Calculated properties

NO on Ru(0001) with 1.3 cod nm⁻² preadsorbed, 1.59 nm² cell, cod: 1,5-cyclooctadiene
functional: rev-vdW-DF2
remark: this method missed its lab check on clean surfaces
adsorption energy, with more negative values meaning stronger binding: -3.01 eV